Simulation summary

Task: estimate the DD-PBE0 on HSE06 geometries result for N on O's site next to N on O's site in alpha-Al2O3 in R-3c (charge +1, spin 1/2, about C1 symmetry, nucleus: Al with 5 O at 1.85 to 1.97 Å and 1 N at 2.04 Å, 2.04 Å from the atom with the most spin).
Answer: ²⁷Al quadrupolar coupling constant 3.09 MHz and ∫(ρ↑ − ρ↓) dV over the atom's Voronoi cell 0.002 electrons

Task: estimate the r²SCAN with HSE06 band edges result for O-site H in α-quartz silica (remark: the host's gap may be too narrow; the carriers probably lie mostly on the host's atoms; this method missed its lab check).
Answer: donor level (+/0) above E_v 4.92 eV, donor level (+/0) below E_c 2.88 eV, acceptor level (0/−) above E_v 5.36 eV and acceptor level (0/−) below E_c 2.43 eV

Q: What does BEEF-vdW on rescaled rev-vdW-DF2 geometries give for a single Pt impurity on a subsurface Co site 4.0 Å deep in ferromagnetic Co(0001) (remark: the same calculation in rev-vdW-DF2 missed its lab check on pure metals)?
A: The incorporation energy of Pt in place of Co with respect to crystalline Pt and ferromagnetic crystalline Co is -0.08 eV.

Task: estimate the DFT (PBEsol) result for interstitial K in wurtzite AlN in P63mc (in the lowest form on its migration path) (remark: depends on the cell's size; a rival form or path lies close; not checked against measurements).
Answer: lowest principal value of the defect elastic dipole, q = +1, Fermi energy at the valence-band maximum (expansion positive) 12.9 eV, elastic dipole tensor, middle principal component, q = +1, E_F at VBM, positive if the defect expands the lattice 12.9 eV and largest eigenvalue of the defect force-dipole tensor at charge +1, with the Fermi level at the valence band edge (positive when the defect expands the lattice) 42.3 eV

Task: estimate the HSE06-D3(BJ)//r²SCAN+rVV10 with a CCSD(T) cluster correction result for the reaction SiH2Cl2(g) → SiH2Cl* + Cl* (dissociative adsorption) at the two atoms of one dimer (bare Si and bare Si) on hydrogen-passivated (2×1) reconstruction of the silicon (001) surface, outside the reaction site (2.36 nm² cell) (remark: r2SCAN+rVV10 missed its lab check on barriers).
Answer: ΔE‡ (from the adsorbed state) 0.12 eV, ΔE_TS with reactants at infinite separation as reference -0.27 eV, reverse barrier height E_b,rev 2.16 eV and max(E_j − E_i) over all states i and later states j of the reaction path 0.12 eV

Task: estimate the scalar-relativistic r²SCAN result for a free pair of neutral lithium and rhodium atoms (lowest electronic state found, relative to the separate atoms) (remark: not checked against measurements).
Answer: E_int at R = 0.1 Å 9136.7 eV, E_int at R = 0.125 Å 6292.1 eV, E_int at R = 0.15 Å 4553.9 eV, E_int at R = 0.2 Å 2672.2 eV, E_int at R = 0.25 Å 1733.6 eV and E_int at R = 0.3 Å 1173.3 eV

Q: What does r²SCAN with HSE06 band edges give for interstitial Ar in alpha-silicon nitride (in the growth that favours it most, with chemical potentials relative to the elements of 0 eV for Ar) (remark: a lower state may be missing; not checked against measurements)?
A: The defect formation energy at the valence band maximum (q = 0) is 3.03 eV, the defect formation energy at the valence band maximum (q = -1) is 9.12 eV, the defect formation energy at the valence band maximum (q = -2) is 14.37 eV and the defect formation energy with E_F halfway between the VBM and CBM is 3.03 eV.

Q: What does PBEsol (partly with r²SCAN force constants) + T-matrix and Boltzmann transport give for As-site F in indium arsenide (InAs) (charge +2, F relaxed off the site, no free-carrier scattering, 1e20 defects/cm³, 300 K, relaxation-time approximation) (remark: the same calculation in r2SCAN missed its lab check on dopants that give free carriers; the defect's scattering is probably a little low; the host's gap nearly or wholly closes in this functional; rough, as a distortion around the defect is nearly unstable)?
A: The phonon frequency at 50% cumulative lattice thermal conductivity is 0.70 THz and the MFP below which phonons contribute 50% of the lattice thermal conductivity is 180 nm.

Task: estimate the DD-r²SCAN + one-dimensional multiphonon theory with HSE06 coupling result for interstitial Ag in monoclinic hafnium oxide in P2_1/c (net spin 0 μB at charge +1 and 1 μB at charge 0) (remark: one charge is never the lowest (negative U); from an extrapolated curve; near or past the s-wave limit, so it only shows fast capture; such values missed their lab check badly, and real capture can be far faster).
Answer: electron-capture cross section of the +1 charge state at 300 K, direct multiphonon process 1e-12 cm²

Q: What does B2GP-PLYP-D3(BJ)//ωB97X-D3(BJ) give for the gas-phase DEA reaction InH(OH) + e⁻ → In(OH)⁻ + H (remark: not checked against measurements)?
A: The E_th (thermochemical, 0 K) is 0.70 eV.

Q: What does HSE06 on r²SCAN geometries give for an O atom (bonded to 1 In, 1 Ga and 1 Zn; 2.28 Å from the defect) at an O vacancy holding two H (charge +2; as one H on metal and a hydroxyl; the missing O was bonded to 2 Ga and 1 Zn; nearest metals Ga at 1.8 Å, Zn at 1.9 Å, Ga at 2.4 Å, In at 2.8 Å and Zn at 3.6 Å) in amorphous InGaZnO4 quenched at 270 K/ps (remark: such values missed their lab check; a learned potential made the glass; includes a lasting rearrangement of the glass)?
A: The ¹⁷O NMR quadrupolar coupling parameter C_Q is -4.91 MHz.

Task: estimate the TASK on r²SCAN geometries result for 4H-SiC (P63mc) at a substitutional Sn doping level of 3.8×10²⁰/cm³ (0.781% of Si lattice sites) (periodic array of neutral dopants, site beside 4 C (hexagonal), at the undoped r2SCAN lattice, site symmetry 3m, no spin-orbit coupling) (remark: the same calculation in HSE06 missed its lab check; another form is close in energy, and other methods may prefer it).
Answer: theoretical change in E_g with doping (host-like valence edge to host-like conduction edge) 0.000 eV

Task: estimate the DFT (PBEsol) result for Lu7Te in Cmcm (r2SCAN structure, axes a < b < c) (remark: a lower, magnetic state may exist).
Answer: areal ballistic conductance for transport normal to the (111) plane 0.405 ×10¹⁵ S/m²

Q: What does DFT-LDA give for rutile TiO2 with 2 Ti replaced by Ga and 2 O by Cl in a supercell of 8 formula units (lowest arrangement found, stress-free, space group Cm, the ideal rutile cell's axes a ≤ b) (remark: not checked against measurements; undoped rutile TiO2 comes out much too soft; includes local shifts around the defects)?
A: The average polar displacement of Ti along a is 0.068 angstrom, the mean Ti polar displacement along the b axis is 0.068 angstrom and the mean Ti polar displacement ⟨u_c⟩ is 0.051 angstrom.

Q: What does PBE0-D3(BJ) give for the gas-phase reaction Mg(triaz)2 → Mg(triaz) + triaz (triaz: 1,3-diisopropyltriazenido) (remark: not checked against measurements)?
A: The ΔH_diss(298 K) of the bond is 403.5 kJ mol⁻¹ and the reaction entropy ΔS_r (298 K, 1 bar) is 210 J/(mol K).

Task: estimate the PBEsol on rescaled r²SCAN geometries result for a substrate-free layer, 0.42 nm thick, parallel to the (110) plane of titanium aluminide (TiAl) in P4/mmm (indices of the four-atom cell, 3 atomic layers, both faces Al-terminated, 300 K, current along [001]) (remark: not checked against measurements).
Answer: ballistic Landauer conductance per unit width at μ − E_F = -0.2 eV 4.77 G₀/nm, ballistic Landauer conductance per unit width at μ − E_F = -0.1 eV 3.91 G₀/nm, ballistic Landauer conductance per unit width at μ − E_F = +0.1 eV 3.63 G₀/nm and ballistic Landauer conductance per unit width at μ − E_F = +0.2 eV 3.61 G₀/nm